Nb6SnBi (Pm-3) was studied in r2SCAN, where its shear modulus equals 53 GPa and its Young's modulus equals 144 GPa.
Within PBEsol, tetragonal Ca5Ge3 (I4/mcm, No. 140) is found to have a shear modulus of 28 GPa and a Young's modulus of 69 GPa.
Within r2SCAN, trigonal Ga2AuIr8Ta9Ge7 (P3m1, No. 156) is found to have a shear modulus of 82 GPa and a Young's modulus of 217 GPa.
cubic Ga6Sr4O12Te (I-43m, No. 217) was studied in r2SCAN, where its shear modulus equals 23 GPa and its Young's modulus equals 63 GPa.
CoNiPt (P3112) was studied in r2SCAN, where its shear modulus equals 91 GPa and its Young's modulus equals 240 GPa.
Within PBEsol, trigonal zinc titanium nitride (P3m1, No. 156) is found to have a shear modulus of 58 GPa and a Young's modulus of 160 GPa.
Within r2SCAN, orthorhombic Cs2Te3 (Cmc2_1, No. 36) is found to have a shear modulus of 6 GPa and a Young's modulus of 16 GPa.
orthorhombic OsRuW (Ama2, No. 40) was studied in r2SCAN, where its shear modulus equals 168 GPa and its Young's modulus equals 436 GPa.
Within r2SCAN, cubic TaHfBa2O6 (Fm-3m, No. 225) is found to have a shear modulus of 98 GPa and a Young's modulus of 249 GPa.
Within r2SCAN, monoclinic CoFe3Pa2 (Cm, No. 8) is found to have a shear modulus of 35 GPa and a Young's modulus of 95 GPa.
monoclinic Ti2ZrCu3Na6O12 (C2/m, No. 12) was studied in r2SCAN, where its shear modulus equals 64 GPa and its Young's modulus equals 160 GPa.
Within r2SCAN, orthorhombic WVSi4N8 (Pmma, No. 51) is found to have a shear modulus of 78 GPa and a Young's modulus of 188 GPa.